First-principles data

Compound	System	Method	Remark	Result
Si(111) with an overlayer of SiO2	Si atom (bonded to 4 Si at 2.33 to 2.37 Å; 3.3 Å from the defect's centre; 7.0 Å into the Si from the interface) at interstitial H (charge +1; 9.0 Å into the Si from the interface) in a stack	PBEsol ΔSCF on HSE06 geometries	atoms' shifts narrowly missed their lab check; one small model of the interface; the frozen core made Si's shifts 12% too large in test molecules	Si 2p core-level shift relative to the same atom in the defect-free structure 0.41 eV; initial-state contribution to the Si 2p core-level shift relative to the same atom without the defect 0.41 eV; screening part of the defect-induced Si 2p core-level shift (same atom, with vs. without the defect) 0.00 eV
nitrided SiO2 on 4H-SiC(11-20)	Si atom (bonded to 4 C at 1.88 to 1.90 Å; 4.2 Å from the defect's centre; 6.8 Å into the 4H-SiC from the other interface) at interstitial H (charge +1; 7.3 Å into the 4H-SiC from the interface) in a stack	HSE06 ΔSCF	atoms' shifts narrowly missed their lab check; one small model of the interface; the frozen core made Si's shifts 12% too large in test molecules	Si 2p XPS peak shift toward higher binding energy relative to the mean line inside defect-free 4H-SiC 0.41 eV
Si4O5N2 on Si(001)	Si atom (bonded to 1 F at 1.62 Å and 3 Si at 2.34 to 2.46 Å; bonded to the added F; 1.2 Å into the Si from the interface) at an O vacancy with added 2 F (charge 0; 1.5 Å into the amorphous Si4O5N2 from the interface) in a stack	r²SCAN ΔSCF on HSE06 geometries	atoms' shifts narrowly missed their lab check; one small model of the interface; the frozen core made Si's shifts 12% too large in test molecules	Si 2p core-level shift relative to the same atom in the defect-free structure 0.15 eV